With HISS+SOC, we obtain for Pt3Rh (space group P63/mmc) a calculated VBM–CBM gap of 0.00 eV.
When unstrained TaSe2 (2H, P63/mmc) is measured, the band gap is 0 eV (a metal, no gap). Calculations on 1T-TaSe2 (space group P-3m1) (+2% uniaxial strain along [1-100], other dimensions held) with rev-vdW-DF2 yield a calculated VBM–CBM gap of 0.00 eV.
Calculations on VZrS3Te (space group No. 156) with LDA yield a calculated VBM–CBM gap of 0.00 eV.
Calculations on K2Bi2O2SSe (space group P4mm) with r2SCAN yield a calculated VBM–CBM gap of 0.92 eV.
Calculations on BaMg2O3 (space group No. 71) with LDA yield a calculated VBM–CBM gap of 3.10 eV.
With LDA, we obtain for chalcopyrite MgGeSb2 a calculated VBM–CBM gap of 0.23 eV.
Calculations on LaHfNbO6 (space group No. 163) (+1% biaxial (0001) strain at constant perpendicular cell length) with HSE06 yield a calculated VBM–CBM gap of 5.34 eV.
With LDA, we obtain for LaCuAl2Ga (space group No. 107) (+3% biaxial (001) strain at constant perpendicular cell length) a calculated VBM–CBM gap of 0.00 eV.
Calculations on ordered Cs0.5Rb0.5I (space group No. 187) with r2SCAN+D3(BJ) yield a calculated VBM–CBM gap of 4.12 eV.
With GW (G0W0 from r2SCAN), we obtain for ordered Ga0.6Al0.4P (space group No. 44) a calculated VBM–CBM gap of 2.29 eV.
When ZnSe (zincblende, F-43m) at ambient pressure is measured, the band gap is 2.7 eV (298 K). Calculations on zinc blende ZnSe (space group No. 216) (P = 2 GPa) with HSE06 yield a calculated VBM–CBM gap of 2.50 eV.
Measurements on unstrained SiC (2H, P63mc) find a band gap of 3.3 eV (indirect). With B1WC, we obtain for 2H-SiC (uniaxial strain ∥ [1-100]: +1.6%) a calculated VBM–CBM gap of 3.17 eV.